crystal, symmetry, system, method, remark, result
β-Ga2O3, C2/m, "Be on Ga's site next to Cl on O's site, charge 0, on the Ga site with 4 O at 1.84 to 1.87 Å and the O site with 3 Ga at 1.84 to 1.94 Å, atom: Cl with 1 Be at 2.21 Å, 2 Ga at 2.35 Å and 2 O at 2.86 to 2.87 Å, part of the defect", r²SCAN, -, ground-state Bader charge of Cl -0.69 e
"(2×1)-reconstructed Si(100) surface with one Si–OH and one Si–H per dimer, all Si–OH on the same side of the row", -, "Cl atom (in Cl2S, which has no bond to the surface; bonded to S; one of 2 alike) of reacted SOCl2 (split into Cl2S (with no bond to the surface) and O (on Si)), 0.85 nm⁻² coverage", r2SCAN on r2SCAN+rVV10 geometries, "the surface is metastable, as it has a lower form; other products may be lower", ground-state Bader charge of Cl -0.25 e; spread of initial-state Cl 2p3/2 binding-energy shifts over like sites (maximum minus minimum) 0.30 eV
2H-WS2, P63/mmc, "Cl on S's site next to Mo on W's site, 2H polytype, at the measured lattice, charge +1, atom: Cl with 1 Mo at 2.46 Å, 2 W at 2.46 Å and 7 S at 3.16 to 3.18 Å, part of the defect", r²SCAN, -, ground-state Bader charge of Cl -0.50 e
TaN, P-6m2, "interstitial Cl, most stable site, Cl takes a site of N and pushes that atom out, Cl next to 6 Ta and 4 N, host N displaced off the lattice sites", r²SCAN, -, q_Bader(Cl) -0.91 e; QTAIM atomic basin volume of Cl 12.9 Å3
"fluorinated wurtzite ZnO(10-10), with 11.9 F per nm²", -, "Cl atom (bonded to Hf; Cl-Hf 2.33 Å) of intact adsorbed HfCl4, coverage 0.75 per nm²", r2SCAN on r2SCAN+rVV10 geometries, "the surface is metastable, as it has a lower form; at best metastable, as a reacted form is lower; a bond of the surface opens", "ground-state Bader charge of Cl -0.59 e; Cl Bader charge (core-hole state, incl. hole charge) 0.11 e; Bader electrons gained by the adsorbate upon core-hole creation (overestimates the charge transfer) 0.25"
"Mo(110), with half a layer of O in threefold hollows (2×1)", -, "Cl atom (bonded to W, and to 2 Mo of the surface) of intact adsorbed WCl5, coverage 0.89 per nm²", r2SCAN on r2SCAN+rVV10 geometries, "partly dissociated, with a bond stretched by over 18%; at best metastable, as a reacted form is lower", ground-state Bader charge of Cl -0.58 e
"bare, unpassivated (111) Cu2O", -, "Cl atom (in Cl2HSi; bonded to Si, and to Cu of the surface) of reacted SiHCl3 (split into Cl2HSi (on Cu and O) and Cl (on Cu)), 0.81 nm⁻² coverage", r2SCAN on r2SCAN+rVV10 geometries, "another termination may be more stable; the surface is metastable, as it has a lower form; includes a rearrangement of the slab; other products may be lower", "ground-state Bader charge of Cl -0.70 e; Cl Bader charge (core-hole state, incl. hole charge) -0.05 e; Bader electrons gained by the adsorbate upon core-hole creation (overestimates the charge transfer) 0.27"
clean Pd(111) surface, -, "Cl atom (bonded to 3 Pd of the surface; one of 2 alike) of reacted Si2Cl6 (split into Cl3Si (on Pd), 2 × Cl (on Pd) and ClSi (on Pd)), 0.95 nm⁻² coverage", r2SCAN on r2SCAN+rVV10 geometries, other products may be lower, "ground-state Bader charge of Cl -0.39 e; Cl Bader charge (core-hole state, incl. hole charge) 0.01 e; Bader electrons gained by the adsorbate upon core-hole creation (overestimates the charge transfer) 0.70"
clean C54-TiSi2(001), -, "Cl atom (bonded to W, and to Ti of the surface; one of 4 alike) of intact adsorbed WCl5, 0.64 nm⁻² coverage", r2SCAN on r2SCAN+rVV10 geometries, "the thin slab distorts; the surface is metastable, as it has a lower form; at best metastable, as a reacted form is lower", "ground-state Bader charge of Cl -0.62 e; Cl Bader charge (core-hole state, incl. hole charge) -0.04 e; Bader electrons gained by the adsorbate upon core-hole creation (overestimates the charge transfer) 0.58; spread of initial-state Cl 2p3/2 binding-energy shifts over like sites (maximum minus minimum) 0.12 eV"
hydroxylated hexagonal La2O3(0001) (10.0 OH/nm²), -, "Cl atom (bonded to Hf; accepting an H bond from O) of intact adsorbed HfCl4, 0.83 nm⁻² coverage", r2SCAN on r2SCAN+rVV10 geometries, "one of several forms of this termination; the surface is metastable, as it has a lower form; a bond of the surface opens", ground-state Bader charge of Cl -0.69 e
bare (0001) face of beta-Si3N4, -, "Cl atom (bonded to Ta, and to Si of the surface; Cl-Ta 2.85 Å, Cl-surface Si 2.08 Å) of intact adsorbed TaCl5, 0.67 nm⁻² coverage", r2SCAN on r2SCAN+rVV10 geometries, "the surface is metastable, as it has a lower form; partly dissociated, with a bond stretched by over 18%", "ground-state Bader charge of Cl -0.70 e; Cl Bader charge (core-hole state, incl. hole charge) -0.01 e; Bader electrons gained by the adsorbate upon core-hole creation (overestimates the charge transfer) 0.22"
F-covered AlN(0001) (3 F per 4 topmost Al), -, "Cl atom (bonded to B, and to Al of the surface; one of 2 alike) of intact adsorbed BCl3, 1.00 nm⁻² coverage", r2SCAN on r2SCAN+rVV10 geometries, the slab has an unscreened polarization field; a bond of the surface opens, "ground-state Bader charge of Cl -0.70 e; Cl Bader charge (core-hole state, incl. hole charge) 0.00 e; Bader electrons gained by the adsorbate upon core-hole creation (overestimates the charge transfer) 0.17; spread of initial-state Cl 2p3/2 binding-energy shifts over like sites (maximum minus minimum) 0.06 eV"
added chlorine atom in amorphous Ti42C17N41, -, "in one cell, at the most stable site, with nearby atoms Ti 2.58, Ti 2.86, Ti 2.87, N 2.95, Ti 3.05, Ti 3.17 Å away", r²SCAN, "a most stable site has a host atom moved to another place, and a lower one may have been missed; a learned potential made the glass", partial charge on chlorine from Bader analysis -0.77 e; estimated partial volume per Cl atom 0.1 Å3; max. host atom displacement (C moves most) 2.20 angstrom
bare Ir(111), -, "Cl atom (in Cl2MoO; bonded to Mo, and to Ir of the surface) of the adsorbed product of the step MoO2Cl2 → MoOCl2* + O*, coverage 0.98 per nm²", r2SCAN on r2SCAN+rVV10 geometries, the product may have lower forms, "ground-state Bader charge of Cl -0.42 e; Cl Bader charge (core-hole state, incl. hole charge) 0.01 e; Bader electrons gained by the adsorbate upon core-hole creation (overestimates the charge transfer) 0.74"
dinickel silicide (Ni2Si), No. 62, "interstitial Cl, Cl at its preferred site, with 4 Ni and 2 Si in its coordination shell", r²SCAN, -, q_Bader(Cl) -0.92 e; QTAIM atomic basin volume of Cl 13.4 Å3
AlCTa2, No. 194, "interstitial Cl diffusion, top of the in-plane migration barrier, (001) plane, Cl in a 3Al+3Ta+1C environment, host Al off-lattice", r²SCAN, -, q_Bader(Cl) -1.29 e; QTAIM atomic basin volume of Cl 16.7 Å3